Calculated properties

Cs₂InF₅ (P4/mmm), Sr incorporated on the Cs sublattice, 1 out of 8 by r2SCAN+D4 => computed largest energy gap near the Fermi level 5.516 eV, computed ε(lowest unoccupied) − ε(highest occupied) 0.000 eV
K2NiF4-type Ca₂SiO₄, Sn incorporated on the Si sublattice, 1 out of 9 by HSE06 hybrid DFT => computed largest energy gap near the Fermi level 6.115 eV, computed ε(lowest unoccupied) − ε(highest occupied) 6.115 eV